With HSE06 on r2SCAN geometries, we obtain for P-doped Si3Ge (P-4m2) with 4.17% of the Si sites substituted (1.5×10²¹ cm⁻³) (ordered alloy, periodic array of neutral dopants, site beside 4 Si, at the undoped r2SCAN lattice, site symmetry -42m, no spin-orbit coupling) (remark: this method missed its lab check; another form is close in energy, and other methods may prefer it) a calculated band gap change of the undoped host at the same electron concentration in a jellium background of -0.058 eV.

Calculations on Si3Ge (P-4m2) with As on 0.694% of the Si sites (2.5×10²⁰ cm⁻³) (ordered alloy, periodic array of neutral dopants, site beside 2 Si and 2 Ge, at the undoped r2SCAN lattice, site symmetry mm2, no spin-orbit coupling) with DFT-r2SCAN (remark: the same calculation in HSE06 missed its lab check; another form is close in energy, and other methods may prefer it) yield a calculated band gap change of the undoped host at the same electron concentration in a jellium background of 0.000 eV.

Calculations on InGaZnO4 (R3m) with Sn on 4% of the Ga sites (4.9×10²⁰ cm⁻³) (crystal with Ga and Zn in separate layers, periodic array of neutral dopants, at the undoped r2SCAN lattice, no spin-orbit coupling) with LAK on r2SCAN geometries (remark: the same calculation in HSE06 missed its lab check) yield a calculated band gap change of the undoped host at the same electron concentration in a jellium background of 0.006 eV, a blue shift of the absorption edge of the undoped host at the same electron concentration in jellium of 0.773 eV, an electron effective mass from the plasma frequency (undoped host in jellium, same n) of 0.359 m0 and an unscreened Drude plasma energy with the dopants replaced by jellium at the same free-electron density of 1.37 eV.

With HSE06 on r2SCAN geometries, we obtain for β-Ga2O3 (C2/m) with Zr on 4.17% of the Ga sites (1.6×10²¹ cm⁻³) (periodic array of neutral dopants, site beside 6 O, at the undoped r2SCAN lattice, site symmetry m, no spin-orbit coupling) (remark: this method missed its lab check) a calculated band gap change of the undoped host at the same electron concentration in a jellium background of -0.168 eV, a blue shift of the absorption edge of the undoped host at the same electron concentration in jellium of 1.290 eV, an electron effective mass from the plasma frequency (undoped host in jellium, same n) of 0.450 m0 and an unscreened Drude plasma energy with the dopants replaced by jellium at the same free-electron density of 2.20 eV.

With HSE06 on r2SCAN geometries, we obtain for heavily bismuth-doped SiGe (F-43m, 1.5×10²¹ dopant atoms/cm³ on 6.25% of the silicon sites) (ordered alloy, periodic array of neutral dopants, at the undoped r2SCAN lattice, no spin-orbit coupling) (remark: this method missed its lab check) a calculated band gap change of the undoped host at the same electron concentration in a jellium background of -0.057 eV.

With DFT-r2SCAN, we obtain for bulk GaN (P63mc) in which silicon occupies 6.25% of the gallium positions (impurity density 2.7×10²¹ cm⁻³) (periodic array of neutral dopants, at the undoped r2SCAN lattice, no spin-orbit coupling) (remark: the same calculation in HSE06 missed its lab check) a calculated band gap change of the undoped host at the same electron concentration in a jellium background of -0.053 eV, a blue shift of the absorption edge of the undoped host at the same electron concentration in jellium of 2.169 eV, an electron effective mass from the plasma frequency (undoped host in jellium, same n) of 0.637 m0 and an unscreened Drude plasma energy with the dopants replaced by jellium at the same free-electron density of 2.44 eV.

Calculations on ZnO (P63mc) with In on 1.39% of the Zn sites (5.9×10²⁰ cm⁻³) (periodic array of neutral dopants, at the undoped r2SCAN lattice, no spin-orbit coupling) with LAK on r2SCAN geometries (remark: the same calculation in HSE06 missed its lab check) yield a calculated band gap change of the undoped host at the same electron concentration in a jellium background of -0.004 eV, a blue shift of the absorption edge of the undoped host at the same electron concentration in jellium of 0.920 eV, an electron effective mass from the plasma frequency (undoped host in jellium, same n) of 0.398 m0 and an unscreened Drude plasma energy with the dopants replaced by jellium at the same free-electron density of 1.43 eV.

With DFT-r2SCAN, we obtain for Ge-doped InAs (F-43m, 5.6×10²⁰ cm⁻³, 3.12% of In sites substituted) (periodic array of neutral dopants, at the undoped r2SCAN+rVV10 lattice, no spin-orbit coupling) (remark: the same calculation in HSE06 missed its lab check) a calculated band gap change of the undoped host at the same electron concentration in a jellium background of -0.008 eV.